First-principles data

PBEsol on r2SCAN geometries gives amorphous Ru46W28N26 with one W atom replaced by Ag (unweighted average over sites) (remark: not checked against measurements; a learned potential made the glass; some hops end in hardly any well; only 2 sites gave a value; sites were chosen for an easy hop of the host's atom) a barrier to hop into a neighbouring W vacancy of 1.06 eV and an activation energy of the vacancy hop relative to W's own (barrier difference less binding) of -0.06 eV.
PBEsol on r2SCAN geometries predicts that Ga on W's site in amorphous W39Si23N38 (mean over sites) (remark: not checked against measurements; a learned potential made the glass; some hops don't start from their lowest state; some hops end in hardly any well; sites were chosen for an easy hop of the host's atom) has a barrier to hop into a neighbouring W vacancy of 0.36 eV and an activation energy of the vacancy hop relative to W's own (barrier difference less binding) of -1.44 eV.